Simulation summary

TPSS run on Au₆SnSb in Fm3̄m finished: atomic volume = 19.1 Å^3/atom
PBEsol run on NaLiTlSb in R3m (remark: doubtful: it relaxed to a cell whose proportions differ from the given one's by over 8%) finished: DOS near EF (about ±0.2 eV) = 0.234 states/eV per atom, ⟨vF⟩ = 4.597 10⁵ m/s, shear modulus (VRH average) = 6.39 GPa, polycrystalline Young's modulus (Hill) = 17.15 GPa, elastic stiffness c11 = 40.93 GPa, elastic stiffness c12 = 16.74 GPa
v2-sregTM run on InSbS3 in C2/m, +1% biaxial strain in the (100) plane finished: computed energy gap = 1.22 eV
DD-r2SCANH run on Sr₂MnSnO₆ in I4/m, +1.2% (001) biaxial strain finished: computed energy gap = 2.10 eV
r2SCAN run on MgHg₄S₄Se in R3m, -0.8% (0001) biaxial strain finished: strain-induced change in total energy = 0.941 meV atom⁻¹, average in-plane normal stress (+ tensile, − compressive) = -0.727 GPa
PET-OMat-S (machine-learned potential) run on Ge4Si3C in Pm, -1.2% biaxial strain in the (100) plane (remark: without LO-TO splitting) finished: highest phonon wavenumber at q = 0 (without LO–TO splitting) = 588 cm-1
OFR2 run on RbGeP in R3m finished: electron band mass = 0.35 m_e
r2SCAN run on Cs₃Rb₃H₃BrCl₂ in Cm finished: formation energy from the elements = -1.21 eV atom⁻¹